Calculated properties

We ran PBEsol on a substitutional gold impurity at the nickel site (next to 12 Ni) in rhombohedral Ru$_{2}$Ni$_{3}$Cu$_{2}$ in R$\bar{3}$m, No. 166 (16.7% Au doping) and found that its electronic DOS in a window of about ±0.4 eV centered on the Fermi energy is 1.175 states/eV per atom and its maximum spin magnetic moment on a single atom is 0.664 μB.
We ran rev-vdW-DF2 on the (10-10) surface of TaMoSi in P-62m (17.9 Å film) and found that its electronic DOS in a window of about ±0.2 eV centered on the Fermi energy is 0.482 states/eV per atom.
We ran PBEsol on trigonal ScAl$_{2}$In$_{3}$N$_{6}$ in P31m, No. 157 and found that its orientationally averaged effective hole mass (harmonic average) is 0.554 m_e, its G$_{VRH}$ is 64.48 GPa, its Young's modulus (Voigt–Reuss–Hill average) is 170.1 GPa, its highest Gamma-point phonon wavenumber of the calculated cell is 682.6 1/cm, its excess enthalpy over a mechanical mixture of P3m1 AlInN$_{2}$ and P3m1 ScInN$_{2}$ is -8.797 meV/atom and its ν (Hill average) is 0.319.
When a neutral vacancy on the titanium sublattice in tetragonal Zr$_{2}$TiIn in P4/mmm, No. 123 (pure-element reservoirs, 32-atom supercell) is calculated with HSE06 (remark: doubtful: it includes the strain energy of another functional's geometry), the energy of formation is 1.6 eV.